DFT results

* As2GaIn3P2 (P3m1, trigonal): r2SCAN meta-GGA computed maximum bandgap in the neighbourhood of the Fermi energy 0.413 eV, computed occupied-unoccupied gap 0.413 eV
* NbWMo2Se8 (Pmm2): r2SCAN+D3(BJ) cell length a 3.341 Å, cell parameter along the b axis 12.90 Å, c-axis lattice parameter 5.790 Å